{"compound": "amorphous ternary oxide containing gallium and zinc in a mole ratio of 2 to 1", "system": "Ga atom (bonded to 6 O; to 4 O without the defect; 2.66 Å from the defect) at interstitial H (charge -1; as a hydroxyl; nearest metals Ga at 2.5 Å, Ga at 2.7 Å, Ga at 3.1 Å, Ga at 3.3 Å and Ga at 3.3 Å)", "method": "r²SCAN", "remark": "not checked against measurements; a learned potential made the glass; metals trap two of the electrons; includes a lasting rearrangement of the glass; without the cell's charged background, about 0.2 eV higher per unit of positive charge; with the core hole its sign may differ", "Ga 1s BE shift (initial state only) vs. mean Ga BE of the defect-free film [eV]": 0.12, "initial-state Ga 1s core-level binding energy shift relative to the same atom in the defect-free structure [eV]": -0.64}